DFT results

Formula & Space group & Case & Method & Result \\
\hline
InGa3N4 & R3m & +0.75% shear strain between [1-100] and [11-20] & GFN1-xTB (tight binding) & energy relative to the unstrained cell 0.119 meV/atom; shear stress 0.369 GPa \\
MgLa$_{2}$TiO$_{6}$ & C2/m & uniaxial ε_[001] = +2.4%, ε$_{⊥}$ = 0 & PBEsol & energy relative to the unstrained cell 6.820 meV/atom; uniaxial stress, positive in tension 7.481 GPa \\